At the r2SCAN level, AgInSn (F-43m, cubic) (lattice fixed to that of CuInSn) shows a density of states within about 0.2 eV of the Fermi level of 0.305 states/eV per atom, a mean Fermi velocity of 12.43 10⁵ m/s, a shear modulus (Hill average) of 17.84 GPa, a Young's modulus (Hill average) of 51.09 GPa, an elastic constant C11 of 146.1 GPa and an elastic constant C12 of 113.8 GPa.
At the MVS level, Ba3Zn4Ge2 (C2/m, monoclinic) shows a density of states within about 0.2 eV of the Fermi level of 0.551 states/eV per atom.
According to SOGGA, Ni2CuSn (Amm2) (on the lattice of Ni2AgSn) has a density of states within about 0.2 eV of the Fermi level of 0.734 states/eV per atom.
At the LAK level, Ti2InN (P63/mmc) shows a density of states within about 0.2 eV of the Fermi level of 0.528 states/eV per atom.
At the HISS level, CaPdNi (Imma, orthorhombic) shows a density of states within about 0.2 eV of the Fermi level of 0.278 states/eV per atom.
At the r2SCAN-L level, BaScB2O6 (R-3, rhombohedral) (+2% uniaxial strain parallel to [1-100]) shows a density of states within about 0.2 eV of the Fermi level of 0.514 states/eV per atom.
At the r2SCAN+rVV10 level, Zr3AlN (Cmcm) (+2% uniaxial strain along [010]) shows a density of states within about 0.2 eV of the Fermi level of 0.538 states/eV per atom, an energy relative to the unstrained cell of 3.697 meV/atom and a uniaxial stress, positive in tension of 3.340 GPa.
According to HSE06, CoMgIn3 (Pm-3m) has a density of states within about 0.2 eV of the Fermi level of 0.362 states/eV per atom.
At the MS2 level, Zr2GeC MAX phase (+2.25% biaxial strain parallel to (0001), zero out-of-plane strain) shows a density of states within about 0.2 eV of the Fermi level of 0.382 states/eV per atom.
According to TM, In4NPAs2 (P3m1, trigonal) (2 GPa) has a density of states within about 0.2 eV of the Fermi level of 0.098 states/eV per atom.
According to r2SCAN, TaRu2Co (Pmm2, orthorhombic) has a density of states within about 0.2 eV of the Fermi level of 1.021 states/eV per atom.
At the WC level, PtZn8 (I4/mmm, tetragonal) (lattice fixed to that of PtPd8) shows a density of states within about 0.2 eV of the Fermi level of 0.298 states/eV per atom.